Computed values

Task: estimate the r2SCAN+rVV10 with HSE06 band edges result for F-43m ZnTe(110) on Fm-3m CaF2(110).
Answer: hole barrier from ZnTe into CaF2 5.30 eV and electron barrier from CaF2 into ZnTe -2.16 eV

Q: What does r2SCAN with HSE06 band edges give for Zn3Ta on amorphous Al2O3 (remark: a learned potential made the glass; doubtful)?
A: The p-type Schottky barrier height is 4.50 eV.

Task: estimate the r2SCAN+rVV10 result for Pm-3m CsHgF3(100) with a Fm-3m Au(100) overlayer (remark: this method failed a lab check: work of separation).
Answer: work of separation (WoS) 0.943 J/m²

Task: estimate the r2SCAN+rVV10 with HSE06 band edges result for I4/mmm Sr4P2O(001) on Fm-3m BaSe(100).
Answer: hole barrier from Sr4P2O into BaSe 1.08 eV and electron barrier from BaSe into Sr4P2O 0.319 eV

Q: What does r2SCAN+rVV10 give for I-42m Zr3GeO8(103) with a Fm-3m Cu(111) overlayer, lattice match 2 (remark: this method failed a lab check: work of separation)?
A: The work of separation (WoS) is 1.42 J/m².

Q: What does r2SCAN+rVV10 give for P4/mmm TiAl(101) on Fm-3m BaSe(100) (remark: this method failed a lab check: work of separation)?
A: The work of separation (WoS) is 0.868 J/m².

Task: estimate the r2SCAN+rVV10 result for P-3m1 Pr2O3(0001) with a P-3m1 BaMg2P2(0001) overlayer, lattice match 2.
Answer: work of separation (WoS) 1.15 J/m², d_min (film–substrate) 1.96 Å and interfacial dipole energy 0.144 eV

Task: estimate the r2SCAN+rVV10 result for Rh(001)/YTaO4(−111) (remark: this method failed a lab check: a work of adhesion's change between two substrates).
Answer: interfacial cleavage energy 1.24 J/m², adhesion work (no more than twice the surface energy of the metal) 1.24 J/m² and contact angle (CA) 127 deg

Task: estimate the r2SCAN+rVV10 with HSE06 band edges result for Immm CsS(011) on Pnnm RuP2(001), lattice match 2.
Answer: hole barrier from CsS into RuP2 -0.965 eV and electron barrier from RuP2 into CsS 0.693 eV

Task: estimate the G0W0@r2SCAN, before the exciton result for InGaTe3 (Cc).
Answer: one-shot GW bandgap before subtracting the exciton binding energy 1.63 eV

Task: estimate the r2SCAN+rVV10 result for Ca2NI (P63/mmc).
Answer: work of adhesion to Ag(001) (r2SCAN+rVV10) 0.32 J/m², interfacial energy γ with the silver (001) surface calculated using r2SCAN+rVV10 1.46 J/m² and r2SCAN+rVV10 wetting ratio with Ag(001) 0.13

Q: What does r2SCAN+rVV10 give for the CaI2/W0.5Mo0.5Te2 vdW heterojunction?
A: The E_bind is 11.2 meV Å⁻², the interlayer separation is 3.88 Å and the interface dipole potential step is -0.0791 eV.

Q: What does r2SCAN+rVV10 with HSE06 band edges give for R-3m GaGeTe(0001) on P-3c1 Mg4Nb2O9(0001)?
A: The hole barrier from GaGeTe into Mg4Nb2O9 is 2.30 eV and the electron barrier from Mg4Nb2O9 into GaGeTe is -2.14 eV.

Q: What does r2SCAN+rVV10 give for Fm-3m K2SnCl6(110) on P42/mnm SnO2(110)?
A: The work of separation (WoS) is 0.457 J/m², the d_min (film–substrate) is 2.64 Å and the interfacial dipole energy is -1.09 eV.

Q: What does r2SCAN+rVV10 give for I-42m Cu2WS4(001) with a P2_12_12 Pd7Se4(100) overlayer (remark: this method failed a lab check: work of separation)?
A: The work of separation (WoS) is 0.783 J/m².

Q: What does r2SCAN+rVV10 give for Pnma YAlO3(001) with a P2/c Lu2WO6(001) overlayer, lattice match 2?
A: The work of separation (WoS) is 2.41 J/m², the d_min (film–substrate) is 1.84 Å and the interfacial dipole energy is -0.111 eV.

Q: What does r2SCAN+rVV10 with HSE06 band edges give for P-62m Pd2Si(11-21) on P3121 GeO2(10-10) (remark: this method failed a lab check: a barrier's change between two metals on one substrate)?
A: The n-type Schottky barrier height is 1.42 eV and the p-type Schottky barrier height is 4.01 eV.

Q: What does r2SCAN+rVV10 give for Pm-3m Sc3InN(111) with a P6_3/mmc Ta2AlC(0001) overlayer?
A: The work of separation (WoS) is 4.58 J/m², the d_min (film–substrate) is 2.24 Å and the contact potential difference is 0.521 eV.

Task: estimate the r2SCAN with HSE06 band edges result for the Ba3Sr–HfO2 interface (remark: a learned potential made the glass; doubtful).
Answer: p-type Schottky barrier height 4.54 eV

Q: What does r2SCAN+rVV10 with HSE06 band edges give for the W0.75Mo0.25Te2/PtSeS vdW heterojunction?
A: The electron barrier from PtSeS into W0.75Mo0.25Te2 is 0.845 eV.

Task: estimate the r2SCAN with HSE06 band edges result for the Pt3W–HfO2 interface (remark: a learned potential made the glass; doubtful).
Answer: p-type Schottky barrier height 3.26 eV

Task: estimate the r2SCAN+rVV10 result for R-3m CuAlO2(01-12) with a Pnma LaAsTe(001) overlayer.
Answer: work of separation (WoS) 0.659 J/m², d_min (film–substrate) 2.66 Å and interfacial dipole energy 0.294 eV

Q: What does a dielectric-dependent hybrid + spin-orbit coupling give for the interface of Ba0.5Ca0.5Hf0.25Sn0.75O3 with BaGeO3 on KNbO3(001)?
A: The hole barrier from Ba0.5Ca0.5Hf0.25Sn0.75O3 into BaGeO3 is -0.795 eV, the computed bandgap of Ba0.5Ca0.5Hf0.25Sn0.75O3 is 5.24 eV and the computed bandgap of BaGeO3 is 1.70 eV.

Task: estimate the DFT-r2SCAN result for LaPtGe2 (Cmcm).
Answer: volume 21.2 A^3/atom